DFT-r2SCAN predicts that interstitial F at the coincidence interface of Si-terminated NiSi2(111) with O-terminated α-quartz SiO2(0001) (most stable site, one solute atom per 0.88 nm², matched at 7:4 surface cells, rotated by 19.1°, SiO2 strained by 2.4% and 2.4%) (remark: an idealized interface, with no sites tried inside the SiO2; the partner has distorted) has a solute-to-nearest-Si distance for the F solute of 1.63 Å, an atoms-in-molecules (AIM) charge of the F solute atom of -0.90 e and a V_Voronoi of the F solute of 16.9 Å³.